Computed values

crystal	symmetry	method	remark	formation energy [eV/atom]
Pb<sub>2</sub>SnSSe<sub>2</sub>	P-3m1	r2SCAN meta-GGA	-	-0.6
BaZnH<sub>2</sub>O<sub>2</sub>At<sub>2</sub>	Cm	r²SCAN+rVV10	doubtful: it includes the strain energy of another functional's geometry	-1.5
TlNbO<sub>3</sub> (thallium niobium oxide)	P4mm	r2SCAN meta-GGA	-	-2.3
ordered ZnSe<sub>0.8</sub>Te<sub>0.2</sub>	R3m	rSCAN	doubtful: it includes the strain energy of another functional's geometry	-0.8
CsCaCuSe<sub>2</sub> (cesium calcium copper selenide)	Cmme	HSE06 hybrid DFT	-	-1.3
Sc<sub>3</sub>W<sub>2</sub>Se (scandium tungsten selenide)	Immm	DFT (PBEsol)	-	0.1
Hf2Rh6C	Fm-3m	OFR2	doubtful: it includes the strain energy of another functional's geometry	-0.7
ordered Zr<sub>3</sub>In<sub>0.5</sub>Ga<sub>0.5</sub>	Pm-3	rev-vdW-DF2	-	-0.3
SnMg<sub>3</sub>SeTe<sub>3</sub>	Pmm2	SevenNet-l3i5 (machine-learned potential)	-	-0.7
Ga<sub>2</sub>SSe<sub>2</sub>	I4<sub>1</sub>md	r²SCAN+D4	doubtful: it includes the strain energy of another functional's geometry	-0.7
K<sub>2</sub>CdGeSe<sub>4</sub>	I-42m	DFT (PBEsol)	-	-0.8
InGeSb	P6<sub>3</sub>mc	OFR2	-	0.1
NbRh<sub>3</sub>Ge<sub>2</sub> (niobium rhodium germanide)	P4/mmm	RPA@r²SCAN	-	-0.4
VRuIr<sub>6</sub> intermetallic	P4/mmm	SCAN	-	-0.3
BaSr<sub>2</sub>Sb<sub>2</sub> (barium strontium antimonide)	P-3m1	vdW-DF3-opt1	-	-1.1
SrRu<sub>2</sub>P<sub>2</sub> (strontium ruthenium phosphide)	I4/mmm	SevenNet-0 (machine-learned potential)	-	-0.9
AuH<sub>4</sub>WNS<sub>4</sub>	I-4	DFT-LDA	-	-0.5
Mg3Cu2Zn	Cmmm	AM05	doubtful: it includes the strain energy of another functional's geometry	0.0
CuRh<sub>2</sub>Pt intermetallic	I-4m2	r²SCAN+SOC	-	-0.1
SnMo<sub>3</sub>S<sub>2</sub>Se<sub>6</sub>	P3m1	rVV10	-	-0.5
PbHgSSe	P3m1	TM	-	-0.3
TaMoIr<sub>10</sub> intermetallic	C2/m	r2SCAN meta-GGA	-	-0.3
ordered SrSe<sub>0.25</sub>Te<sub>0.75</sub>	Cmmm	r²SCAN+SOC	doubtful: it includes the strain energy of another functional's geometry	-2.1
Co<sub>4</sub>AlInGaGe	Pmm2	r2SCAN meta-GGA	-	-0.1